[HSE] hexagonal antiperovskite Ba3SbN, hydrogen interstitial defect (remark: further charges may be stable): charge-state transition level (+1/-1) referenced to the VBM = 1.34 eV, charge-state transition level (+1/-1) under the CBM = 0.09 eV